{"formula": "MgCdTe2", "sg": "P-4m2", "xc": "HSE06, of the electrons alone, at long wavelengths", "birefringence": 0.011, "real part of the refractive index": 2.430}
{"formula": "Mn-Pd-Au compound MnPd15Au4", "sg": "P4/mmm", "xc": "r²SCAN", "bulk modulus K [GPa]": 173}